DFT results

formula; system; method; remark; axial ⁹³Nb hyperfine coupling b (A∥ = a + 2b) [MHz]
Si; Nb_Si, charge 0, spin 1/2, about D2d symmetry, nucleus: Nb with 4 Si at 2.51 to 2.52 Å, part of the defect and with the most spin; PBEsol on HSE06 geometries; "transition-metal guests' couplings missed their lab check; the orbital term is left out, and may be large"; -51.0